First-principles data

sodium silver chloride (NaAg4Cl5) (I4/mmm, No. 139), +0.75% uniaxial strain along [001] by HSE (remark: without LO-TO splitting) → ω_max(Γ) 186 cm^-1
Ti-Cu-Al compound TiCuAl3 (P3m1, No. 156) by WC → D(E) averaged from about 0.2 eV below to about 0.2 eV above EF 0.610 states/eV per atom
zirconium niobium tantalum germanide (ZrNbTa2Ge2) (P4mm, No. 99) by TM → D(E) averaged from about 0.2 eV below to about 0.2 eV above EF 0.439 states/eV per atom
Mg2CdSn2Te5 (R3m), on the lattice of Mg2CdZn2Te5 by GGA-PBEsol → lowest Γ-point phonon frequency excluding acoustic modes (imaginary reported as negative) -36.95 cm^-1
TiV3O6 (R3) by r²SCAN → atomic volume 10 Å³/atom
silver copper chloride (Ag3CuCl4) (I-42m, No. 121) by HSE (remark: without LO-TO splitting) → ω_max(Γ) 214 cm^-1
ordered Ga0.2Al0.8Sb (Cm, No. 8) by r²SCAN → atomic volume 29 Å³/atom
titanium gallium carbide (Ti2GaC) (R-3m, No. 166) by GGA-PBEsol → formation energy -0.8 eV atom⁻¹